When monoclinic Hf0.5Zr0.5O2, space group P21/c, anion-doped with nitrogen (3.12% of anion sites) and containing 1.56% compensating oxygen vacancies (clamped to the polar phase's (001) plane at -2% biaxial strain, in its own lowest orientation, one quasi-random Hf16Zr16O61N2 cell) is calculated with r2SCAN+rVV10, the average Bader charge of Hf is 2.69 e, the average Bader charge of Zr is 2.66 e, the average Bader charge of O is -1.35 e and the average Bader charge of N is -1.73 e.